We ran r²SCAN+rVV10 on the ligand transfer F* + AlCl3 → Cl* + AlFCl2, which hands Cl to a top Zr atom (originally bonded to 5 F and 3 O) on F-terminated m-ZrO2(-111) (18.0 F nm⁻²) (1.33 nm² cell) (remark: the starting site has a lower form; the surface is metastable, as it has a lower form) and found that its Bader charge of the reacting Zr atom at the transition state is 2.69 e, its Bader charge of the reacting F atom at the transition state is -0.86 e, its Bader charge of the reacting Al atom at the transition state is 2.53 e and its Bader charge of the reacting Cl atom at the transition state is -0.60 e.